formula; case; functional; remark; bond dissociation energy D_0 [eV]
the gas-phase dissociation SiCl3(NH3) → SiCl3 + NH3; -; B2GP-PLYP-D3(BJ)//ωB97X-D3(BJ); not checked against measurements; 0.29
unimolecular decomposition of AsBr2(g) to AsBr(g) and Br(g); -; PBE0-D3(BJ)//ωB97X-D3(BJ); not checked against measurements; 2.67
the gas-phase dissociation Mo(tBu)F5 → MoF5 + tBu; -; PBE0-D3(BJ)//ωB97X-D3(BJ); not checked against measurements; 0.85
the gas-phase dissociation AuCl(PMe3) → Au(PMe3) + Cl; -; PBE0-D3(BJ)//ωB97X-D3(BJ); not checked against measurements; 4.64
unimolecular decomposition of GeH2(NH2)(g) to GeH(NH2)(g) and H(g); -; PBE0-D3(BJ)//ωB97X-D3(BJ); not checked against measurements; 1.72
unimolecular decomposition of YCl3(g) to YCl2(g) and Cl(g); -; PBE0-D3(BJ)//ωB97X-D3(BJ); not checked against measurements; 5.24
gas-phase dissociation Rh(hfac) → Rh + hfac; hfac: hexafluoroacetylacetonato; ωB97M-V//ωB97X-D3(BJ); "not checked against measurements; a ground state's spin is unsure; an atom's spin-orbit lowering may be too small"; 3.86
unimolecular decomposition of IrHCl3(g) to IrCl3(g) and H(g); -; ωB97M-V//ωB97X-D3(BJ); not checked against measurements; 2.61